Calculated properties

Q: What does r²SCAN give for an In atom (neighbours O at 2.13, 2.17, 2.27 and 2.34 Å; H at 1.84 and 1.87 Å; nearest metal In at 2.96 Å; 1.81 Å from the defect) at an O vacancy holding two H (charge 0; as two H on metals; the missing O was bonded to 2 In and 1 Ga; nearest metals In at 1.8 Å, In at 2.1 Å, Ga at 2.9 Å, In at 3.2 Å and In at 3.5 Å) in amorphous phase of In-Ga-Zn-O with 10:1:1 cation stoichiometry (remark: not checked against measurements; a learned potential made the glass; with the core hole its sign may differ)?
A: The ΔEB(In 1s, initial state) with respect to the pristine-film In average is 0.37 eV and the In 1s binding energy shift without final-state effects, relative to the same atom in the absence of the defect is 0.50 eV.

Task: estimate the binary-encounter-Bethe (BEB) theory on Hartree-Fock orbitals with an ωB97M-V threshold result for gaseous BMe2(dmp) (name: (3-dimethylaminopropyl)dimethylborane) (remark: not checked against measurements).
Answer: electron-impact ionization rate constant (Maxwellian EEDF, Te = 2 eV) 4.5e-16 m³/s, electron-impact ionization rate constant (Maxwellian EEDF, Te = 3 eV) 3.9e-15 m³/s, electron-impact ionization rate constant (Maxwellian EEDF, Te = 5 eV) 2.7e-14 m³/s and electron-impact ionization rate constant (Maxwellian EEDF, Te = 10 eV) 1.5e-13 m³/s

Q: What does PBEsol on r2SCAN+rVV10 geometries give for a substrate-free HfO₂ film with a thickness of 6 cation layers, cut parallel to the (111) plane of the polar Pca21 crystal (polar axis c, with 1 × (OH⁻ added on the positive face and H⁺ added on the negative face), doped with 1 Si for Hf per 45 Å² cell, dopants in the outermost cation layer at the polarization's positive face) (remark: the same calculation in r2SCAN+rVV10 missed its lab check)?
A: The seg. energy vs. mid-slab position (negative = favourable) is -1.163 eV per Si.

Task: estimate the r2SCAN on HSE06 geometries result for Tc on Ga's site in wurtzite GaN (space group P63mc) (charge +1, spin 1/2, about Cs symmetry, nucleus: Tc with 4 N at 1.92 to 2.01 Å, part of the defect and with the most spin).
Answer: atomic spin population (Voronoi partitioning) 0.758 electrons

Q: What does r2SCAN ΔSCF on r2SCAN+rVV10 geometries give for a surface Al atom (bonded to F and 4 O, and to O of the adsorbate; 1.8 Å below the adsorbate-free surface's top heavy atom) beside intact adsorbed W(CO)6 on amorphous Al₂O₃ surface at a coverage of 7.2 F atoms per nm² (surface concentration Γ = 0.90 nm⁻²) (remark: its lab check passed, but had no case like this; one small patch, and a learned potential made the glass; the surface is metastable, as it has a lower form; its calibration, in a metal, may not carry over)?
A: The EB(Al 2p3/2) (adsorbate-free surface E_vac = 0, calibrated to one experimental line) is 81.94 eV.

Task: estimate the PBEsol result for diffusion of carbon along the Σ3 (111)[1-10] symmetrical tilt grain boundary in body-centered cubic tungsten (remark: the same calculation in r2SCAN missed its lab check).
Answer: diffusion barrier of interstitial C along [1-10] 2.63 eV and diffusion barrier of interstitial C along [11-2] 2.63 eV

Task: estimate the B3LYP-D4/C-PCM result for the transition state in the aqueous cleavage of the Si-Si bond of Si(SiH3)(OH)2-SiH3 (a cluster model of silicon) by water (no further explicit waters, etchant at 1 mol/L, direct path with no adduct; at this point: Si-O forms, Si-Si breaks and H transfer).
Answer: d(Si–Si) for the bond to the leaving group 3.144 Å, magnitude of the imaginary frequency ν‡ 214 cm⁻¹, r(Si–O, forming) 1.814 Å and forming bond–leaving group bond angle 75 deg

Task: estimate the rev-vdW-DF2 result for a single Fe adatom on diamond(111), with one H on each top C atom (remark: the same calculation in r2SCAN+rVV10 missed its lab check on metal adatoms).
Answer: adatom adsorption energy, E_ads = E(slab+atom) − E(slab) − E(atom) -0.245 eV

Q: What does rev-vdW-DF2 give for Ir(acac)3 adsorbed on O-precovered Ir(211) (5.5 O/nm²) (1.82 nm² cell, acac: acetylacetonate) (remark: this method missed its lab check on clean surfaces; the layer rearranges into a higher form than its reference, and a lower one may exist; the search may have missed a lower arrangement of the layer)?
A: The surface binding energy of the adsorbate, Eb (negative if bound) is -2.08 eV and the shift in adsorption energy vs. the clean surface (positive if weaker) is 1.15 eV.

Q: What does PBE0-D3(BJ)/SMD//B3LYP-D4 give for Si–N bond cleavage by aqueous NH₂O⁻ in the silicon nitride cluster model Si(NH₂)₃-N(SiH₃)₂ (plus 3 explicit H2O, etchant conc. 1 M, proceeding associatively) (remark: this method missed its lab check; the change with temperature is unreliable; ωB97M-V's Si-N barriers are far below those from measured etch rates)?
A: The common logarithm of the transition-state theory (TST) rate per bond per second in 1 molar etchant at 80 °C is 2.2.

Task: estimate the RPBE on rescaled r2SCAN geometries result for a free-standing (111) slab, 3.08 nm thick, of Rh (space group Fm-3m, no. 225) (slab of 14 atomic layers, ordered O adlayer (8 atoms/nm²) on the top surface, 300 K, transport along [10-1]) (remark: not checked against measurements).
Answer: ballistic conductance per unit width at E − EF = -0.2 eV 63.4 G₀/nm, ballistic conductance per unit width at E − EF = -0.1 eV 63.0 G₀/nm, ballistic conductance per unit width at E − EF = +0.1 eV 58.7 G₀/nm and ballistic conductance per unit width at E − EF = +0.2 eV 58.8 G₀/nm

Task: estimate the PBEsol result for the band of the Si-O stretch of O bonded to Hf and Si (mixed with the Hf-O stretch of O bonded to Hf and Si; one mode per cell) at the reacting site after the step O-Hf(C5H5)2Cl* + H2O → O-Hf(C5H5)2(OH)* + HCl (earlier: HfCp2Cl2 binds at O-H and loses Cl as HCl) on Q³ α-cristobalite SiO₂(101) surface (4.9 SiOH nm⁻²) (cell covering 1.6 square nanometres) (remark: not checked against measurements; another conformer than in r2SCAN+rVV10; the product may have lower forms; rough, from few k-points).
Answer: sum of the two in-plane components of the infrared intensity per cell 34 km/mol

Q: What does r2SCAN with half a core hole give for an O atom (of a hydroxyl; neighbours Ga at 2.10 Å (which has 6 O), In at 2.13 Å (6 O), In at 2.33 Å (5 O); H at 0.980 Å; 0.98 Å from the defect) at interstitial H (charge +1; as a hydroxyl; nearest metals Ga at 2.3 Å, In at 2.4 Å, Ga at 2.5 Å, In at 2.7 Å and Ga at 2.8 Å) in amorphous In-Ga mixed oxide with a molar In-to-Ga ratio of 1:5 (convolved with a 1 eV broadening function, energies calibrated on the observed peak of ZnO) (remark: such values missed their lab check; a learned potential made the glass)?
A: The rising-edge energy at 0.25 Mb in the O K-edge absorption spectrum is 533.45 eV, the O K-edge XAS centroid (528–548 eV) is 540.27 eV, the location of the 1st of 2 maxima in the O K-edge absorption cross-section is 534.7 eV and the hν at the 2nd of 2 O K-edge absorption maxima is 540.2 eV.

Q: What does r2SCAN molecular dynamics give for the As knock-on in InGaAs₂ (CuAu-type ordered zinc blende, 2 Ga + 2 In nearest neighbours, 144-atom supercell, 0 K, PKA ≈3° from [1-1-1] and 66° from the nearest bond, impact parameter 2.3 Å to the As atom 3.7 Å ahead along the path, single trajectory at E_PKA = 10.9 eV)?
A: The recoil atom kinetic energy after 7.28 fs is 10.38 eV, the recoil atom kinetic energy after 9.45 fs is 10.12 eV, the recoil atom kinetic energy after 13.89 fs is 9.55 eV, the recoil atom kinetic energy after 18.46 fs is 9.04 eV, the recoil atom kinetic energy after 27.96 fs is 8.23 eV and the recoil atom kinetic energy after 40.54 fs is 6.89 eV.

Task: estimate the ωB97M-V//ωB97X-D3(BJ) result for the gas-phase dissociation Ni(OH)(dmap)⁻ → Ni(dmap)⁻ + OH (dmap: 1-dimethylamino-2-propoxo) (remark: not checked against measurements; a ground state's spin is unsure).
Answer: fragmentation energy at 0 K 4.47 eV

Task: estimate the LAK with a full core hole on r2SCAN geometries result for the mean spectrum of 56 random O atoms in amorphous In-Ga-Zn oxide (In:Ga:Zn = 4:1:1) (defect-free, 1 eV broadening, energy scale calibrated to ZnO's measured peak) (remark: such values missed their lab check; a learned potential made the glass).
Answer: rising-edge energy at 0.25 Mb in the O K-edge absorption spectrum 531.66 eV, O K-edge XAS centroid (528–548 eV) 538.31 eV and photon energy at the only peak of the oxygen K-edge X-ray absorption spectrum 533.8 eV